MACE-MPA-0 (machine-learned potential) predicts that TaAlB₄ (P6/mmm) has a lowest optical phonon frequency at Γ (imaginary shown as negative) of 156.4 cm⁻¹. DFT-PBEsol predicts that RuCuAl₄ (R3̄m) has a lowest optical phonon frequency at Γ (imaginary shown as negative) of 93.96 cm⁻¹, a ρ_ab (phonon-limited, 300 K) of 12.29 uOhm cm, a c-axis electron-phonon resistivity at 300 K of 32.84 uOhm cm, an electron-phonon mass enhancement parameter λ of 0.429 and an electron MFP at 300 K of 8.469 nm. DFT-r2SCAN gives Ti₃Mo₂Ge₃C₈ (P3m1) a lowest optical phonon frequency at Γ (imaginary shown as negative) of 36.96 cm⁻¹. GFN1-xTB (tight binding) gives Pb3SnSeTe3 (P4/mmm) (+3% biaxial strain in the (001) plane) a lowest optical phonon frequency at Γ (imaginary shown as negative) of -116.7 cm⁻¹. CHGNet 0.3.0 (machine-learned potential) gives AlBAs₂ (R3m) (-1% uniaxial strain along [1-100]) a lowest optical phonon frequency at Γ (imaginary shown as negative) of 57.72 cm⁻¹. MEAM (force field) predicts that MnCo (Pmma) (+0.5% biaxial strain in the (001) plane) has a lowest optical phonon frequency at Γ (imaginary shown as negative) of 124.9 cm⁻¹. MACE-MPA-0 (machine-learned potential) predicts that L12 Pd₃Ag has a lowest optical phonon frequency at Γ (imaginary shown as negative) of 122.4 cm⁻¹. MACE-MPA-0 (machine-learned potential) predicts that Pd2Tl3 (P-3m1) has a lowest optical phonon frequency at Γ (imaginary shown as negative) of 44.73 cm⁻¹.